bare Ir(111), surface Ir atom (bonded to 9 Ir, and to Ru of the adsorbate; level with the adsorbate-free surface's top heavy atom; one of 3 alike) beside intact adsorbed RuCp2, coverage 0.98 per nm² / RPBE ΔSCF on r²SCAN+rVV10 geometries (remark: its lab check passed, but had no case like this; partly dissociated, with a bond stretched by over 18%; at best metastable, as a reacted form is lower) / Ir 4f7/2 core-level binding energy relative to EF (calibrated against one experimental peak) 60.48 eV / Ir 4f7/2 relative binding energy (substrate line set to zero) -0.33 eV